{"compound": "α-cristobalite SiO₂(101) surface with 4.9 single silanol groups per nm²", "system": "band of the Si-O stretch of O bonded to Hf and Si (mixed with the Hf-O stretch of O bonded to Hf and Si; one mode per cell) at the reacting site before the step Hf-O-H* + Hf(NMe2)4 → Hf-O-Hf(NMe2)3* + HNMe2 (earlier: HfCl4 binds at O-H and loses Cl as HCl, then H2O replaces the grafted group's Cl with OH, releasing HCl (three times)), simulation cell of 1.6 nm²", "method": "PBEsol", "remark": "not checked against measurements; rough, from few k-points", "I_IR per cell (in-plane, x + y) [km/mol]": 34}